Calculated properties

Q: What does r2SCAN give for a Ga atom (with a share of the trapped electrons; neighbours O at 1.87, 1.88 and 1.98 Å; nearest metal Ga at 2.53 Å; 1.46 Å from the defect) at an O vacancy (charge 0; the missing O was bonded to 2 Ga and 1 Zn; nearest metals Ga at 1.4 Å, Ga at 1.5 Å, Zn at 2.8 Å, In at 2.9 Å and In at 3.4 Å) in InGaZnO4 in the amorphous state (remark: a learned potential made the glass; includes a lasting rearrangement of the glass)?
A: The gain of s electrons in the atom's sphere (relative to the same atom without the defect) is 0.07.

Q: What does r2SCAN give for an In atom (with a share of the trapped electrons; neighbours O at 2.12, 2.16, 2.18 and 2.20 Å; nearest metal In at 3.09 Å; 2.07 Å from the defect) at an O vacancy (charge 0; the missing O was bonded to 3 In and 1 Zn; nearest metals In at 1.7 Å, In at 2.1 Å, Zn at 2.4 Å, In at 2.7 Å and Zn at 3.1 Å) in amorphous multicomponent oxide with In, Ga and Zn cations in a mole ratio of 4:2:3 (remark: a learned potential made the glass; it may ionize in a larger cell)?
A: The gain of s electrons in the atom's sphere (relative to the same atom without the defect) is 0.09.